First-principles data

According to r2SCAN+rVV10//rev-vdW-DF2, CH3CH2CH2C on Ru(10-15) (remark: the same calculation in rev-vdW-DF2 missed its lab check) has an E_f (vs. CH4(g), H2(g)) of 2.01 eV.